DFT results

[rev-vdW-DF2] adsorbed CH3CHOH on Mo(110) with preadsorbed O at 10.7 atoms/nm², lateral cell area: 1.12 nm² (remark: the layer has a lower arrangement that the search missed): minimum adsorbate–surface C–Mo distance = 2.28 Å, minimum adsorbate–surface O–Mo distance = 2.26 Å, C–H bond length in the adsorbate = 1.10 Å, C-C bond length of the adsorbed species = 1.51 Å, C–O bond length in the adsorbate = 1.46 Å, O–H bond length in the adsorbate = 0.99 Å